Simulation summary

compound & system & theory & remark & quadrupole coupling C_Q of ¹⁷O [MHz] & field-gradient asymmetry η \\
\hline
amorphous indium-zinc oxide (1:3 In:Zn) & O atom (bonded to 2 In and 2 Zn; 3.54 Å from the defect) at an O vacancy (charge 0; the missing O was bonded to 2 In and 2 Zn; nearest metals Zn at 1.6 Å, Zn at 1.8 Å, In at 1.9 Å, In at 2.8 Å and Zn at 2.9 Å) & DFT-r2SCAN & such values missed their lab check; a learned potential made the glass & 1.57 & 0.50 \\
amorphous gallium-zinc oxide (1:1 Ga:Zn) & O atom (bonded to 2 Ga and 1 Zn at 1.84 to 1.95 Å) (the lower in coupling of 2 such), defect-free, quenched sample 2 & DFT-r2SCAN & such values missed their lab check; a learned potential made the glass & 4.83 & 0.69 \\